Computed values

- MoOCl3* → MoCl3* + O* on Mo(110): rev-vdW-DF2 (remark: it probably has a faster way to split; further bonds break past the saddle) Mo-O distance in the transition state (breaking bond) 2.72 Å, magnitude of the transition state's imaginary frequency (rigid slab) 35 cm-1, net Bader charge on the adsorbate in the transition state -2.11 e, zero-point correction to the forward barrier -0.01 eV
- MoO(NH2)* → Mo(NH2)* + O* on the Mo/N-terminated β-Mo2N(001) surface: rev-vdW-DF2 Mo-O distance in the transition state (breaking bond) 2.88 Å, magnitude of the transition state's imaginary frequency (rigid slab) 64 cm-1, net Bader charge on the adsorbate in the transition state -0.94 e, zero-point correction to the forward barrier -0.02 eV
- H* + Mo(OH)Cl4* → H2O* + MoCl4* on Si-terminated tetragonal MoSi2(112): rev-vdW-DF2 (remark: the surface itself rearranges; the saddle is only one stage's, and another may be higher; DFT didn't follow the whole path) Mo-O distance in the transition state (breaking bond) 2.03 Å, O-H distance in the transition state (forming bond) 1.45 Å, magnitude of the transition state's imaginary frequency (rigid slab) 1036 cm-1, net Bader charge on the adsorbate in the transition state -1.67 e, zero-point correction to the forward barrier -0.08 eV